Computed values

- ordered SnS0.5Se1.5 [#164]: r²SCAN+rVV10 lowest ω_opt(Γ) (< 0 if imaginary) 62.77 1/cm